| Compound | Space group | System | Functional | Remark | Specific surface energy [J/m2] |
|---|---|---|---|---|---|
| RaPbTeO6(11-20) slab | P312 | 5.5 Å thick layer | HSE12s | doubtful: it includes the strain energy of another functional's geometry | 0.8 |
| TiCu2(10-10) slab | P63/mmc | 12.5 Å thick layer | HSE12 | doubtful: it includes the strain energy of another functional's geometry | 1.7 |
| Ba2ThAg2Se5(100) slab | C2/m | 12.7 Å thick layer | PET-MAD-S 1.6 (machine-learned potential) | - | 0.5 |
| Ca4PtAu | C2/c | (001) surface, 5.5 Å film | WC | doubtful: it includes the strain energy of another functional's geometry | 0.8 |
| BaRhBiO6(11-20) slab | P312 | 5.4 Å thick layer | SevenNet-l3i5 (machine-learned potential) | - | 0.7 |
| Ta4W4Mo3(100) slab | C2/m | 14.3 Å thick layer | HSE06 hybrid DFT | doubtful: it includes the strain energy of another functional's geometry | 3.5 |
| PbSnSe2(11-20) slab | R-3m | 6.4 Å thick layer | DFT (PBEsol) | - | 0.5 |
| GdNi4As2(001) slab | P42/mnm | 9.3 Å thick layer | HSE12s | doubtful: it includes the strain energy of another functional's geometry | 1.3 |
| Ga3AlPSb3(11-20) slab | P3m1 | 6.3 Å thick layer | DFT (PBEsol) | - | 0.5 |
| TaMnGe(10-10) slab | P-62m | 11.1 Å thick layer | r2SCAN meta-GGA | doubtful | 2.2 |
| HgZn4SeTe4(11-20) slab | R3m | 8.6 Å thick layer | r2SCAN meta-GGA | - | 0.2 |
| WCr | Imma | (001) surface, 4.3 Å film | PET-OMat-S (machine-learned potential) | - | 3.0 |
| Ca2Ni(100) slab | Cmcm | 8.3 Å thick layer | DFT (PBEsol) | - | 0.7 |
| CuGaOS | P21/c | (001) surface, 14.7 Å film | SevenNet-0 (machine-learned potential) | - | 0.5 |
| V2Pt3Zn(110) slab | P4/mmm | 7.7 Å thick layer | r2SCAN meta-GGA | - | 2.5 |
| Ca4SnP(101) slab | P4/mmm | 16.4 Å thick layer | HSE06 hybrid DFT | doubtful: it includes the strain energy of another functional's geometry | 0.5 |
| Ga4NP2Sb(11-20) slab | P3m1 | 5.7 Å thick layer | BLYP | doubtful: it includes the strain energy of another functional's geometry | 0.1 |
| Hf4NbZn5(101) slab | P4/mmm | 13.0 Å thick layer | optB88-vdW | doubtful: it includes the strain energy of another functional's geometry | 1.9 |
| BeAg2SnSe4(100) slab | I-4 | 11.8 Å thick layer | r²SCAN+rVV10 | doubtful: it includes the strain energy of another functional's geometry | 0.9 |
| Mg3Zr4(101) slab | I4/mmm | 9.1 Å thick layer | DFT-LDA | doubtful: it includes the strain energy of another functional's geometry | 1.6 |
| CeRuSn(001) slab | C2/m | 14.4 Å thick layer | r²SCAN+rVV10 | - | 1.4 |
| V5Co8 | R-3m | (10-11) surface, 3.9 Å film | MEAM (force field) | - | 2.2 |
| Sn2Ge3SeTe4(100) slab | Imm2 | 8.4 Å thick layer | DFT (PBEsol) | - | 0.3 |
| CsCu5Se3(100) slab | Pmma | 19.8 Å thick layer | r2SCAN meta-GGA | - | 0.5 |